Calculated properties

At the RPA@r2SCAN level, BrClK2 [P-6m2] shows an energy relative to the composition-weighted average of KCl and KBr in their P63/mmc forms of 10.53 meV/atom.